DFT results

## diamond cubic elemental silicon, substitutional cadmium, charge 0, spin 1, about C3v symmetry, nucleus: Si with 4 Si at 2.31 to 2.36 Å, 2.31 Å from the atom with the most spin, mean of 3 alike
PBEsol on HSE06 geometries results
remark: the ground state is unsure
Voronoi spin population of the atom: 0.014 electrons